{"compound": "Sr3Tl5", "space_group": "No. 63", "system": "r2SCAN structure, axes b < a < c", "method": "LAK + Boltzmann transport with a constant mean free path", "remark": "the same calculation in r2SCAN missed its lab check; a component's sign depends on the scattering that is assumed", "295 K ordinary Hall coeff. (low field, B along a, − for electrons, + for holes) [×10⁻¹⁰ m³/C]": -3.12, "weak-field ordinary Hall coefficient at 295 K with the magnetic field along the b axis [×10⁻¹⁰ m³/C]": -7.34, "normal Hall coefficient at 295 K in a weak magnetic field parallel to c (negative for n-type conduction) [×10⁻¹⁰ m³/C]": 0.522, "orientationally averaged weak-field ordinary Hall coefficient at 295 K [×10⁻¹⁰ m³/C]": -3.31}
{"compound": "La3Ga4Cl", "space_group": "No. 140", "system": "r2SCAN structure", "method": "LAK + Boltzmann transport with a constant mean free path", "remark": "the same calculation in r2SCAN missed its lab check; the mean Hall coefficient's sign depends on the scattering that is assumed", "295 K ordinary Hall coeff. (low field, B along a, − for electrons, + for holes) [×10⁻¹⁰ m³/C]": -7.90, "normal Hall coefficient at 295 K in a weak magnetic field parallel to c (negative for n-type conduction) [×10⁻¹⁰ m³/C]": 5.81, "orientationally averaged weak-field ordinary Hall coefficient at 295 K [×10⁻¹⁰ m³/C]": -3.33}
{"compound": "NbPdSi", "space_group": "No. 62", "system": "r2SCAN structure, axes b < a < c", "method": "PBEsol + Boltzmann transport with a constant mean free path", "remark": "the same calculation in r2SCAN missed its lab check", "295 K ordinary Hall coeff. (low field, B along a, − for electrons, + for holes) [×10⁻¹⁰ m³/C]": -2.29, "weak-field ordinary Hall coefficient at 295 K with the magnetic field along the b axis [×10⁻¹⁰ m³/C]": -3.80, "normal Hall coefficient at 295 K in a weak magnetic field parallel to c (negative for n-type conduction) [×10⁻¹⁰ m³/C]": -2.92, "orientationally averaged weak-field ordinary Hall coefficient at 295 K [×10⁻¹⁰ m³/C]": -3.00}
{"compound": "BaPd2Bi2", "space_group": "No. 11", "system": "r2SCAN structure, axes b < a < c", "method": "LAK + Boltzmann transport with a constant relaxation time", "remark": "the same calculation in r2SCAN missed its lab check on Hall coefficients for a constant mean free path; without dispersion, so weakly bound layers or chains may lie too far apart; so anisotropic that a polycrystal's value can lie far from the mean", "orientationally averaged weak-field ordinary Hall coefficient at 295 K [×10⁻¹⁰ m³/C]": 3.08}
{"compound": "BiPtSe", "space_group": "No. 198", "system": "r2SCAN structure", "method": "LAK + Boltzmann transport with a constant relaxation time", "remark": "the same calculation in r2SCAN missed its lab check on Hall coefficients for a constant mean free path; the mean Hall coefficient's sign depends on the scattering that is assumed", "low-field ordinary Hall constant at 295 K (positive if hole-like) [×10⁻¹⁰ m³/C]": -6.23}
{"compound": "L12 Al3Sc", "space_group": "Pm-3m", "method": "RPBE + Boltzmann transport with electron-phonon scattering", "remark": "the same calculation in r2SCAN missed its lab check on Hall coefficients for a constant mean free path", "low-field ordinary Hall constant at 295 K (positive if hole-like) [×10⁻¹⁰ m³/C]": -2.23, "295 K carrier Hall mobility (phonon scattering only) [cm2/V·s]": 31}
{"compound": "Pd3Te2", "space_group": "No. 63", "system": "r2SCAN structure, axes a < c < b", "method": "r2SCAN + SOC + Boltzmann transport with a constant mean free path", "remark": "the same calculation in r2SCAN missed its lab check; a component's sign depends on the scattering that is assumed; so anisotropic that a polycrystal's value can lie far from the mean", "295 K ordinary Hall coeff. (low field, B along a, − for electrons, + for holes) [×10⁻¹⁰ m³/C]": 2.46, "weak-field ordinary Hall coefficient at 295 K with the magnetic field along the b axis [×10⁻¹⁰ m³/C]": 0.252, "normal Hall coefficient at 295 K in a weak magnetic field parallel to c (negative for n-type conduction) [×10⁻¹⁰ m³/C]": 1.95, "orientationally averaged weak-field ordinary Hall coefficient at 295 K [×10⁻¹⁰ m³/C]": 1.55}
{"compound": "Lu3Ge4", "space_group": "Cmcm", "system": "r2SCAN structure, axes a < b < c", "method": "r2SCAN + Boltzmann transport with a constant mean free path", "remark": "this method missed its lab check", "295 K ordinary Hall coeff. (low field, B along a, − for electrons, + for holes) [×10⁻¹⁰ m³/C]": 1.66, "weak-field ordinary Hall coefficient at 295 K with the magnetic field along the b axis [×10⁻¹⁰ m³/C]": 10.3, "normal Hall coefficient at 295 K in a weak magnetic field parallel to c (negative for n-type conduction) [×10⁻¹⁰ m³/C]": 5.95, "orientationally averaged weak-field ordinary Hall coefficient at 295 K [×10⁻¹⁰ m³/C]": 5.95}
{"compound": "BiPdTe", "space_group": "P213", "system": "r2SCAN structure", "method": "LAK + Boltzmann transport with a constant mean free path", "remark": "the same calculation in r2SCAN missed its lab check; without dispersion, so weakly bound layers or chains may lie too far apart; the mean Hall coefficient's sign depends on the scattering that is assumed", "low-field ordinary Hall constant at 295 K (positive if hole-like) [×10⁻¹⁰ m³/C]": 2.00}
{"compound": "ScPdSi", "space_group": "Pnma", "system": "r2SCAN structure, axes b < a < c", "method": "PBEsol + Boltzmann transport with a constant relaxation time", "remark": "the same calculation in r2SCAN missed its lab check on Hall coefficients for a constant mean free path; so anisotropic that a polycrystal's value can lie far from the mean", "295 K ordinary Hall coeff. (low field, B along a, − for electrons, + for holes) [×10⁻¹⁰ m³/C]": 4.89, "weak-field ordinary Hall coefficient at 295 K with the magnetic field along the b axis [×10⁻¹⁰ m³/C]": 2.60, "normal Hall coefficient at 295 K in a weak magnetic field parallel to c (negative for n-type conduction) [×10⁻¹⁰ m³/C]": 4.41, "orientationally averaged weak-field ordinary Hall coefficient at 295 K [×10⁻¹⁰ m³/C]": 3.97}
{"compound": "rhodium germanide", "space_group": "No. 62", "system": "r2SCAN structure, axes b < a < c", "method": "r2SCAN + Boltzmann transport with a constant relaxation time", "remark": "this method missed its lab check on Hall coefficients for a constant mean free path; a component's sign depends on the scattering that is assumed; so anisotropic that a polycrystal's value can lie far from the mean", "295 K ordinary Hall coeff. (low field, B along a, − for electrons, + for holes) [×10⁻¹⁰ m³/C]": 3.22, "weak-field ordinary Hall coefficient at 295 K with the magnetic field along the b axis [×10⁻¹⁰ m³/C]": -1.36, "normal Hall coefficient at 295 K in a weak magnetic field parallel to c (negative for n-type conduction) [×10⁻¹⁰ m³/C]": 3.33, "orientationally averaged weak-field ordinary Hall coefficient at 295 K [×10⁻¹⁰ m³/C]": 1.73}
{"compound": "YOsB2", "space_group": "No. 62", "system": "r2SCAN structure, axes b < a < c", "method": "r2SCAN + Boltzmann transport with a constant mean free path", "remark": "this method missed its lab check; a component's sign depends on the scattering that is assumed; the bands' parts of the mean Hall coefficient nearly cancel, so unequal scattering could change even its sign", "295 K ordinary Hall coeff. (low field, B along a, − for electrons, + for holes) [×10⁻¹⁰ m³/C]": -9.54, "weak-field ordinary Hall coefficient at 295 K with the magnetic field along the b axis [×10⁻¹⁰ m³/C]": 6.00, "normal Hall coefficient at 295 K in a weak magnetic field parallel to c (negative for n-type conduction) [×10⁻¹⁰ m³/C]": -0.787, "orientationally averaged weak-field ordinary Hall coefficient at 295 K [×10⁻¹⁰ m³/C]": -1.44}
{"compound": "TiPdGe", "space_group": "No. 62", "system": "r2SCAN structure, axes b < a < c", "method": "r2SCAN + Boltzmann transport with a constant mean free path", "remark": "this method missed its lab check; its Fermi surface is small, so slight doping could change this greatly; the bands' parts of the mean Hall coefficient nearly cancel, so unequal scattering could change even its sign", "295 K ordinary Hall coeff. (low field, B along a, − for electrons, + for holes) [×10⁻¹⁰ m³/C]": -22.3, "weak-field ordinary Hall coefficient at 295 K with the magnetic field along the b axis [×10⁻¹⁰ m³/C]": 103, "normal Hall coefficient at 295 K in a weak magnetic field parallel to c (negative for n-type conduction) [×10⁻¹⁰ m³/C]": 51.6, "orientationally averaged weak-field ordinary Hall coefficient at 295 K [×10⁻¹⁰ m³/C]": 44.1}
{"compound": "LuCuSi", "space_group": "P63/mmc", "system": "r2SCAN structure", "method": "r2SCAN + SOC + Boltzmann transport with a constant mean free path", "remark": "the same calculation in r2SCAN missed its lab check; the mean Hall coefficient's sign depends on the scattering that is assumed", "295 K ordinary Hall coeff. (low field, B along a, − for electrons, + for holes) [×10⁻¹⁰ m³/C]": -1.57, "normal Hall coefficient at 295 K in a weak magnetic field parallel to c (negative for n-type conduction) [×10⁻¹⁰ m³/C]": -4.97, "orientationally averaged weak-field ordinary Hall coefficient at 295 K [×10⁻¹⁰ m³/C]": -2.70}
{"compound": "YSn2", "space_group": "Cmcm", "system": "r2SCAN structure, axes c < a < b", "method": "HSE06 + Boltzmann transport with a constant relaxation time", "remark": "the same calculation in r2SCAN missed its lab check on Hall coefficients for a constant mean free path; the mean Hall coefficient's sign depends on the scattering that is assumed", "295 K ordinary Hall coeff. (low field, B along a, − for electrons, + for holes) [×10⁻¹⁰ m³/C]": -0.945, "weak-field ordinary Hall coefficient at 295 K with the magnetic field along the b axis [×10⁻¹⁰ m³/C]": -0.882, "normal Hall coefficient at 295 K in a weak magnetic field parallel to c (negative for n-type conduction) [×10⁻¹⁰ m³/C]": -0.882, "orientationally averaged weak-field ordinary Hall coefficient at 295 K [×10⁻¹⁰ m³/C]": -0.903}
{"compound": "MgNi3B2", "space_group": "No. 181", "system": "r2SCAN structure", "method": "r2SCAN + Boltzmann transport with a constant mean free path", "remark": "this method missed its lab check; so anisotropic that a polycrystal's value can lie far from the mean", "295 K ordinary Hall coeff. (low field, B along a, − for electrons, + for holes) [×10⁻¹⁰ m³/C]": 22.0, "normal Hall coefficient at 295 K in a weak magnetic field parallel to c (negative for n-type conduction) [×10⁻¹⁰ m³/C]": -7.06, "orientationally averaged weak-field ordinary Hall coefficient at 295 K [×10⁻¹⁰ m³/C]": 12.3}
{"compound": "CrB-type strontium monosilicide", "space_group": "No. 63", "system": "r2SCAN structure, axes c < a < b", "method": "HSE06 + Boltzmann transport with a constant mean free path", "remark": "the same calculation in r2SCAN missed its lab check; the mean Hall coefficient's sign depends on the scattering that is assumed; so anisotropic that a polycrystal's value can lie far from the mean", "295 K ordinary Hall coeff. (low field, B along a, − for electrons, + for holes) [×10⁻¹⁰ m³/C]": -22.0, "weak-field ordinary Hall coefficient at 295 K with the magnetic field along the b axis [×10⁻¹⁰ m³/C]": 18.6, "normal Hall coefficient at 295 K in a weak magnetic field parallel to c (negative for n-type conduction) [×10⁻¹⁰ m³/C]": -5.10, "orientationally averaged weak-field ordinary Hall coefficient at 295 K [×10⁻¹⁰ m³/C]": -2.83}
{"compound": "BaIr2In9", "space_group": "No. 191", "system": "r2SCAN structure", "method": "PBEsol + Boltzmann transport with a constant mean free path", "remark": "the same calculation in r2SCAN missed its lab check", "295 K ordinary Hall coeff. (low field, B along a, − for electrons, + for holes) [×10⁻¹⁰ m³/C]": 14.1, "normal Hall coefficient at 295 K in a weak magnetic field parallel to c (negative for n-type conduction) [×10⁻¹⁰ m³/C]": 2.80, "orientationally averaged weak-field ordinary Hall coefficient at 295 K [×10⁻¹⁰ m³/C]": 10.3}
{"compound": "Sc3OsC4", "space_group": "C2/m", "system": "r2SCAN structure, axes b < c < a", "method": "HSE06 + Boltzmann transport with a constant relaxation time", "remark": "the same calculation in r2SCAN missed its lab check on Hall coefficients for a constant mean free path; may not be converged; so anisotropic that a polycrystal's value can lie far from the mean", "orientationally averaged weak-field ordinary Hall coefficient at 295 K [×10⁻¹⁰ m³/C]": 1.69}
{"compound": "ZrNiBi", "space_group": "F-43m", "system": "r2SCAN structure", "method": "LAK + Boltzmann transport with a constant mean free path", "remark": "the same calculation in r2SCAN missed its lab check", "low-field ordinary Hall constant at 295 K (positive if hole-like) [×10⁻¹⁰ m³/C]": -2.45}
{"compound": "YZnSn2", "space_group": "No. 129", "system": "r2SCAN structure", "method": "r2SCAN + SOC + Boltzmann transport with a constant relaxation time", "remark": "the same calculation in r2SCAN missed its lab check on Hall coefficients for a constant mean free path", "295 K ordinary Hall coeff. (low field, B along a, − for electrons, + for holes) [×10⁻¹⁰ m³/C]": 0.199, "normal Hall coefficient at 295 K in a weak magnetic field parallel to c (negative for n-type conduction) [×10⁻¹⁰ m³/C]": 0.638, "orientationally averaged weak-field ordinary Hall coefficient at 295 K [×10⁻¹⁰ m³/C]": 0.345}
{"compound": "hcp lead", "space_group": "No. 194", "system": "r2SCAN structure", "method": "r2SCAN + SOC + Boltzmann transport with a constant relaxation time", "remark": "the same calculation in r2SCAN missed its lab check on Hall coefficients for a constant mean free path; a component's sign depends on the scattering that is assumed", "295 K ordinary Hall coeff. (low field, B along a, − for electrons, + for holes) [×10⁻¹⁰ m³/C]": 0.143, "normal Hall coefficient at 295 K in a weak magnetic field parallel to c (negative for n-type conduction) [×10⁻¹⁰ m³/C]": -0.288, "orientationally averaged weak-field ordinary Hall coefficient at 295 K [×10⁻¹⁰ m³/C]": -0.001}
{"compound": "MAX-phase V2GaC", "system": "r2SCAN structure", "method": "r2SCAN + Boltzmann transport with a constant mean free path", "remark": "this method missed its lab check", "295 K ordinary Hall coeff. (low field, B along a, − for electrons, + for holes) [×10⁻¹⁰ m³/C]": -1.86, "normal Hall coefficient at 295 K in a weak magnetic field parallel to c (negative for n-type conduction) [×10⁻¹⁰ m³/C]": 0.683, "orientationally averaged weak-field ordinary Hall coefficient at 295 K [×10⁻¹⁰ m³/C]": -1.01}
{"compound": "Lu5Pt3", "space_group": "No. 193", "system": "r2SCAN structure", "method": "LAK + Boltzmann transport with a constant mean free path", "remark": "the same calculation in r2SCAN missed its lab check; a component's sign depends on the scattering that is assumed", "295 K ordinary Hall coeff. (low field, B along a, − for electrons, + for holes) [×10⁻¹⁰ m³/C]": 1.20, "normal Hall coefficient at 295 K in a weak magnetic field parallel to c (negative for n-type conduction) [×10⁻¹⁰ m³/C]": -0.801, "orientationally averaged weak-field ordinary Hall coefficient at 295 K [×10⁻¹⁰ m³/C]": 0.532}